Computed values

[DFT (PBEsol)] Sn2ZnGd (P4/nmm, #129): current-weighted electron mean free path at room temperature = 5.8 nm, magnitude of the current spin polarization = 0.0 %
[DFT (PBEsol)] TiMnCo2 (P4/mmm): current-weighted electron mean free path at room temperature = 16 nm, current spin polarization (majority spin positive) = -2 %